Crystal & Case & Theory & Mo restoring force (t = 146.1 fs) [eV/Å] & Mo restoring force (t = 192.81 fs) [eV/Å] & Mo restoring force (t = 252.26 fs) [eV/Å] \\
\hline
pristine Mo(110) after an uptake of 1.2 S atoms nm⁻² & recoil ejection of Mo from the surface, Mo given 7.748 eV along the outward surface normal, 10 Mo-Mo and 1 Mo-S bonds to the rest of the surface, Δz = 1.66 Å below the highest atom, 0.84 nm² cell, 0 K, single run & r2SCAN molecular dynamics & 0.94 & 0.47 & 0.25 \\